Formula & Space group & Case & Functional & Remark & Result \\
\hline
SrLaAgZn & Cm & - & HSE06 & - & DOS near E$_F$ (about ±0.4 eV) 0.746 states/eV per atom \\
Sr$_2$Cu$_2$O$_5$ & Pbam & uniaxial strain ε = -2.4% along [100] & GGA-PBEsol & - & DOS near E$_F$ (about ±0.4 eV) 0.571 states/eV per atom; strain energy per atom 3.047 meV/atom; longitudinal stress in uniaxial tension (+) or compression (−) -3.379 GPa \\
TiOF & P4$_1$2$_1$2 & - & GGA-PBEsol & - & DOS near E$_F$ (about ±0.4 eV) 0.605 states/eV per atom; spin polarisation near the Fermi level 62.08 %; maximum local spin moment 0.682 Bohr magnetons \\
Ga2Te3 & Fddd & on the lattice of Sc2Te3 & GGA-PBEsol & - & DOS near E$_F$ (about ±0.4 eV) 0.438 states/eV per atom \\
Ti$_6$Fe$_7$ & R$\bar{3}$m & - & r²SCAN-L & doubtful & DOS near E$_F$ (about ±0.4 eV) 0.943 states/eV per atom; spin polarisation near the Fermi level -1.50 %; maximum local spin moment 1.596 Bohr magnetons \\
TiTa$_2$SnS$_8$ & P2/m & keeping the TiTa$_2$VS$_8$ lattice & HSE06+D3(BJ) & - & DOS near E$_F$ (about ±0.4 eV) 0.263 states/eV per atom \\
CrRu$_2$ZnCd & Pmmn & keeping the CrRu$_2$ZnGa lattice & BEEF-vdW & - & DOS near E$_F$ (about ±0.4 eV) 0.838 states/eV per atom; spin polarisation near the Fermi level 22.57 %; maximum local spin moment 0.720 Bohr magnetons \\
Ba$_3$La$_6$CoCu$_2$ & P$\bar{3}$1c & - & r²SCAN & - & DOS near E$_F$ (about ±0.4 eV) 1.492 states/eV per atom; energy relative to the P$\bar{3}$1m ordering with 67% unlike pairs -3.537 meV/atom \\